Simulation summary

[r2SCAN meta-GGA] non-crystalline In-Zn oxide of metal composition In:Zn = 1:5, Zn atom (neighbours O at 1.89, 1.90 and 1.91 Å; nearest metal Zn at 2.85 Å; 3.72 Å from the defect) at an O vacancy (charge +2; the missing O was bonded to 1 In and 3 Zn; nearest metals Zn at 1.7 Å, Zn at 1.9 Å, Zn at 2.5 Å, In at 2.7 Å and Zn at 3.3 Å) (remark: not checked against measurements; a learned potential made the glass; includes a lasting rearrangement of the glass; without the cell's charged background, about 0.2 eV higher per unit of positive charge; with the core hole its sign may differ): initial-state Zn 1s binding energy relative to the average for zinc in the defect-free film = 1.02 eV, initial-state contribution to the Zn 1s binding energy shift, referenced to the same atom with no defect present = 0.93 eV